Within HSE06@PBE, trigonal ordered In₀.₂₅Ga₀.₇₅S (space group P3m1) is found to have a calculated minimum direct band gap of 2.214 eV.

Within PBE+U, monoclinic NaNi₂P₂O₈ (space group P2₁/c) is found to have a maximum site-projected spin moment of 1.760 Bohr magnetons.